Computed values

Q: What does a search for hops corrected in HSE06 (with a learned potential, which alone relaxed some or all structures) give for lead zirconate (I4/m, tetragonal)?
A: The HSE06 migration barrier of interstitial Cu along the lowest-energy path is 0.415 eV.